{"formula": "self-diffusion along the Σ9 (221)[1-10] symmetric tilt GB in fcc Ag", "xc": "RPBE", "remark": "the same calculation in r2SCAN missed its lab check", "formation energy of an Ag vacancy, E_f^vac [eV]": 0.42, "self-interstitial formation energy E_f^SIA of Ag [eV]": 0.72}